Computed values

Within r2SCAN on HSE06 geometries, a W-on-Hf substitution complexed with a Ba-on-Hf substitution in m-hafnium oxide (charge -2, spin 1, about C1 symmetry, nucleus: Hf with 7 O at 1.93 to 2.48 Å, 3.53 Å from the atom with the most spin) is found to have an atomic spin population (Voronoi partitioning) of 0.021 electrons.